Simulation summary

Compound, System, Functional, Remark, Result
RuCl2(CO) adsorbed on Ru(0001) precovered with 5.9 Cl per nm², 1.02 nm² cell, RPBE//rev-vdW-DF2, the same calculation in rev-vdW-DF2 missed its lab check on clean surfaces; an adsorbed state may be short-lived, "formation energy (against Ru(s), CH4(g), H2O(g), HCl(g) and H2(g)) 2.64 eV; change in adsorption energy from the clean surface (positive if weaker) 1.77 eV"
"one Rh atom on an ideal, vacancy-free GaSe ML membrane (freestanding)", at the transition state for passing through, r2SCAN+rVV10, -, deformation energy of the sheet 2.55 eV